DFT results

Compound; Symmetry; System; Functional; Remark; EA [eV]; experiment
wurtzite InN; P63mc; (11-20) surface, 7.1 Å film; DFT-PBE; -; 4.82; InN (P63mc): electron affinity 5.7 eV
monoclinic CuNbO3 (100) surface; #12; 5.1 Å film; DFT-HSE06; -; 3.82; -
monoclinic SnGe3Se4; #11; nanosheet, 2 layers; DFT-HSE06; -; 3.57; -
InGaSTe; Pmn21; (100) surface, 8.2 Å film; DFT (LDA); -; 5.00; -
monoclinic InGaN2 (010) surface; #8; 15.1 Å film; DFT (LDA); -; 5.10; -
TiSn2S3Se3; -; nanosheet; DFT-PBE; doubtful; 5.80; -
monoclinic Sb2SeTe2; #6; nanosheet, 2 layers; PBE+D3(BJ); doubtful; 4.60; -
aluminium nitride (AlN); -; (10-10) surface plane, 10.8 Å film; SCAN; -; 2.81; AlN (wurtzite, P63mc): electron affinity 1.9 eV (298 K)